{"formula": "orthorhombic Hf2Mn3Ge4", "sg": "Fmmm", "xc": "r2SCAN", "μ_0M_s [T]": 0.50, "spin polarization ratio at the Fermi level [%]": 23}
{"formula": "Ti2Mn3Fe", "sg": "R-3m", "xc": "r2SCAN", "μ_0M_s [T]": 0.79, "spin polarization ratio at the Fermi level [%]": 52}
{"formula": "orthorhombic Cr2GeSe4", "sg": "Pnma", "xc": "r2SCAN", "μ_0M_s [T]": 0.45, "spin polarization ratio at the Fermi level [%]": 92}
{"formula": "orthorhombic Fe3Rh4Al", "sg": "Pmmm", "xc": "r2SCAN", "μ_0M_s [T]": 1.44, "spin polarization ratio at the Fermi level [%]": -75}
{"formula": "triclinic C14H16CoN6O4S2", "sg": "P-1", "xc": "r²SCAN+rVV10", "μ_0M_s [T]": 0.079}
{"formula": "monoclinic Sc6CoAl3", "sg": "P21/m", "xc": "r2SCAN", "μ_0M_s [T]": 0.002, "spin polarization ratio at the Fermi level [%]": 5}
{"formula": "CsPuVSe4", "sg": "P21/m", "xc": "r²SCAN+rVV10", "μ_0M_s [T]": 0.33}
{"formula": "La5Mg3", "sg": "P4/mmm", "xc": "r2SCAN", "μ_0M_s [T]": 0.083, "spin polarization ratio at the Fermi level [%]": 16}
{"formula": "triclinic InV3O8", "sg": "P1", "xc": "r²SCAN+U", "μ_0M_s [T]": 0.16}
{"formula": "V2Ni", "sg": "P42/mnm", "xc": "r2SCAN", "μ_0M_s [T]": 0.11, "spin polarization ratio at the Fermi level [%]": -2}
{"formula": "orthorhombic V2NiPt6", "sg": "Fmmm", "xc": "r2SCAN", "μ_0M_s [T]": 0.27, "spin polarization ratio at the Fermi level [%]": 22}
{"formula": "tetragonal Na2IrF6", "sg": "P42/mnm", "xc": "r2SCAN", "μ_0M_s [T]": 0.093}